| Formula | Space group | Case | Theory | Excess potential energy over the defect-free crystal at t = 2.23 fs [eV] | Excess potential energy over the defect-free crystal at t = 3.14 fs [eV] | Excess potential energy over the defect-free crystal at t = 4.56 fs [eV] | Excess potential energy over the defect-free crystal at t = 7.15 fs [eV] | Excess potential energy over the defect-free crystal at t = 10.5 fs [eV] | Excess potential energy over the defect-free crystal at t = 15.46 fs [eV] |
|---|---|---|---|---|---|---|---|---|---|
| BN | F-43m | recoiling B atom, bonded to 4 N, 184-atom cell at 0 K, kicked about 3° off [100], 53° from pointing at a bonded neighbour, on a line that passes 0.2 Å from the B atom 3.6 Å ahead, one trajectory after a recoil of 35.7 eV | r2SCAN molecular dynamics | 4.27 | 6.90 | 9.59 | 11.65 | 16.89 | 22.96 |